Computed values

A S substitutional on C neighboring a C antisite on the Si site in 4H-carborundum (4H polytype, charge 0, Cs symmetry, atom: the defect's C, with 3 C as neighbours) was studied in r²SCAN, where its largest eigenvalue of the on-site force-constant matrix (all other atoms held fixed) equals 23.3 eV/Å², its second-largest eigenvalue of the single-atom Hessian (all other atoms frozen) equals 22.4 eV/Å² and its self-force constant along the softest principal axis with the rest of the lattice frozen equals 11.8 eV/Å². H at an interstitial site neighboring a substitutional Pt atom in diamond cubic elemental silicon (space group Fd-3m, cubic) (charge +1, Cs symmetry, atom: the defect's H, with 1 Pt and 1 Si as neighbours) was studied in r²SCAN (remark: the structure may be metastable in r2SCAN; may depend on the cell's size and k-points), where its largest eigenvalue of the on-site force-constant matrix (all other atoms held fixed) equals 11.5 eV/Å², its second-largest eigenvalue of the single-atom Hessian (all other atoms frozen) equals 2.93 eV/Å², its self-force constant along the softest principal axis with the rest of the lattice frozen equals 0.66 eV/Å² and its harmonic ZPE(H) − ZPE(D) equals 55 meV. Within r²SCAN, Na at an interstitial site neighboring a C substitutional on Si in alpha-quartz silicon dioxide (space group P3₂21, trigonal) (charge +1, C1 symmetry, atom: the defect's C, with 4 O as neighbours) is found to have a largest eigenvalue of the on-site force-constant matrix (all other atoms held fixed) of 45.9 eV/Å², a second-largest eigenvalue of the single-atom Hessian (all other atoms frozen) of 38.3 eV/Å² and a self-force constant along the softest principal axis with the rest of the lattice frozen of 34.7 eV/Å². H at an interstitial site neighboring a Si substitutional on Hf in monoclinic hafnium dioxide (charge +1, C1 symmetry, atom: the defect's H, with 1 O and 1 Hf as neighbours) was studied in r²SCAN, where its largest eigenvalue of the on-site force-constant matrix (all other atoms held fixed) equals 37.4 eV/Å², its second-largest eigenvalue of the single-atom Hessian (all other atoms frozen) equals 4.23 eV/Å², its self-force constant along the softest principal axis with the rest of the lattice frozen equals 2.33 eV/Å² and its harmonic ZPE(H) − ZPE(D) equals 89 meV. H at an interstitial site neighboring an O vacancy in α-aluminium oxide (space group R-3c, rhombohedral) (charge -3, C1 symmetry, atom: the defect's H, with 2 Al as neighbours) was studied in r²SCAN, where its largest eigenvalue of the on-site force-constant matrix (all other atoms held fixed) equals 13.9 eV/Å², its second-largest eigenvalue of the single-atom Hessian (all other atoms frozen) equals 8.28 eV/Å², its self-force constant along the softest principal axis with the rest of the lattice frozen equals 3.40 eV/Å² and its harmonic ZPE(H) − ZPE(D) equals 78 meV. Within r²SCAN, H at an interstitial site neighboring H at an interstitial site in β-trisilicon tetranitride (charge 0, C3h symmetry, atom: the other of the defect's two H, with 1 H as neighbours) is found to have a largest eigenvalue of the on-site force-constant matrix (all other atoms held fixed) of 37.0 eV/Å², a second-largest eigenvalue of the single-atom Hessian (all other atoms frozen) of 1.24 eV/Å², a self-force constant along the softest principal axis with the rest of the lattice frozen of 1.22 eV/Å² and a harmonic ZPE(H) − ZPE(D) of 59 meV.